Computed values

We ran PBE+D3(BJ) on a nanosheet of InS (space group P-6m2) (4 layers) and found that its ionization potential (IP) is 5.9 eV.
When a (0001)-oriented surface of quartz (O2Si) (space group P3_221) (10.9 Å film) is calculated with HSE06@PBE, the ionization potential (IP) is 9.8 eV. In experiments on O2Si (amorphous), the ionisation energy is 9.4 eV.
We ran PBEsol on a (11-20)-oriented surface of Cl2INa3 (space group P-3m1) (8.5 Å film) and found that its ionization potential (IP) is 5.7 eV.
We ran PBEsol on a (010)-oriented surface of PdSi2Ti (space group Pmc2_1) (4.8 Å film) and found that its ionization potential (IP) is 4.8 eV.
When a (010)-oriented surface of AlAsGa2P2 (space group Cm) (7.8 Å film) is calculated with PBE, the ionization potential (IP) is 5.3 eV.
When a Sb_Bi^× center (site 3 of 3) in a sheet of Bi3SbTe6 (20-atom cell) is calculated with PBEsol (remark: doubtful), the ionization potential (IP) is 5.3 eV.
We ran HSE06 on a (010)-oriented surface of ordered Sc0.5In0.5N (space group C2/m) (8.1 Å film) and found that its ionization potential (IP) is 4.7 eV.
When a nanosheet of ordered W0.5Mo0.5Se2 (space group Pmma) (2 layers) is calculated with revTPSS, the ionization potential (IP) is 5.1 eV.
We ran PBE+D3(BJ) on a (100)-oriented surface of ordered InAs0.5Sb0.5 (space group Pmn2_1) (6.8 Å film) and found that its ionization potential (IP) is 4.7 eV.
When a sheet of Sb3GaSe3STe2 is calculated with BLYP (remark: doubtful), the ionization potential (IP) is 4.6 eV.
When the (100) surface of AuPS4 (space group I-4) (6.6 Å film) is calculated with PBEsol, the ionization potential (IP) is 5.9 eV.
When a sheet of Sn3GeS4Se4 is calculated with PBEsol (remark: doubtful), the ionization potential (IP) is 6.2 eV.
When the (11-20) surface of In5P3Sb2 (space group R3m) (8.7 Å film) is calculated with r2SCAN, the ionization potential (IP) is 5.1 eV.
We ran PBE+D3(BJ) on a nanosheet of ordered In0.75Ga0.25Te (space group Pm) (2 layers) (remark: doubtful) and found that its ionization potential (IP) is 5.0 eV.
When a (110)-oriented surface of diaspore (AlHO2) (space group Pnma) (4.1 Å film) is calculated with PBEsol, the ionization potential (IP) is 6.6 eV.
When a (10-10)-oriented surface of 2H-AlP (16.7 Å film) is calculated with r2SCAN+D4, the ionization potential (IP) is 5.9 eV.
We ran LDA on a (11-20)-oriented surface of ordered InP0.5As0.5 (space group P3m1) (4.2 Å film) and found that its ionization potential (IP) is 5.6 eV.
We ran PBE on a sheet of SnO and found that its ionization potential (IP) is 5.4 eV.
When the (001) surface of β-TaNO (space group P21/c) (10.1 Å film) is calculated with LDA, the ionization potential (IP) is 7.2 eV.
We ran LDA on a nanosheet of BN (space group P-6m2) (2 layers) (remark: doubtful) and found that its ionization potential (IP) is 6.2 eV.
We ran HSE06@PBE on a (10-10)-oriented surface of ordered Cs0.5Rb0.5Cl (space group P-3m1) (4.0 Å film) and found that its ionization potential (IP) is 7.0 eV.
We ran r2SCAN on a (11-20)-oriented surface of C2HfSi (space group R3m) (5.0 Å film) and found that its ionization potential (IP) is 3.8 eV.
When a (11-20)-oriented surface of O3ZnZr (space group R3c) (10.6 Å film) is calculated with revPBE, the ionization potential (IP) is 6.4 eV.
When a nanosheet of AgAlCl4 (space group C2/m) (1 layer) is calculated with rev-vdW-DF2, the ionization potential (IP) is 6.6 eV.